Calculated properties

Q: What does HISS+SOC give for Mg6Pd2AlGa [Pmm2]?
A: The electronic DOS in a window of about ±0.4 eV centered on the Fermi energy is 0.301 states/eV per atom.

Task: estimate the r²SCAN result for Ti<sub>2</sub>Ta<sub>2</sub>N<sub>3</sub> [No. 69].
Answer: electronic DOS in a window of about ±0.4 eV centered on the Fermi energy 0.446 states/eV per atom

Q: What does LDA give for an As dopant on a Ge site in Si<sub>4</sub>Sn<sub>3</sub>Ge [No. 215] (1-in-4 replacement)?
A: The electronic DOS in a window of about ±0.4 eV centered on the Fermi energy is 0.168 states/eV per atom.

Q: What does r2SCAN+D3(BJ)-ATM give for a Sn dopant on a Ge site in Ca<sub>2</sub>Cu<sub>3</sub>Ge [No. 194] (1-in-6 replacement)?
A: The electronic DOS in a window of about ±0.4 eV centered on the Fermi energy is 0.394 states/eV per atom.